hydroxylated α-cristobalite SiO2(101) with 4.9 single silanols per nm², reaction O-Co(iPr-amd)* + N2H4 → O-Co(NHNH2)* + HiPr-amd (co-reactant's ligand exchange; following O-H* + Co(iPr-amd)2 → O-Co(iPr-amd)* + HiPr-amd; the grafted Co is bonded to one O and one OH of the surface; iPr-amd = N,N'-diisopropylacetamidinato), 1.63 nm² surface cell by ωB97M-V//r2SCAN+rVV10 (remark: not checked against measurements; the reference surface isn't in its lowest form; the reference surface relaxed to a lower form) => precursor-state adsorption energy before reaction (negative = bound) -1.30 eV, reaction energy from separated reactants to separated products 0.81 eV, reaction energy ΔE, separated reactants → separated products, at the most favorable site found 0.61 eV, product-complex energy relative to the separated reactants (products adsorbed, not yet desorbed) -1.03 eV, energy needed to release the adsorbed product into the gas phase 1.83 eV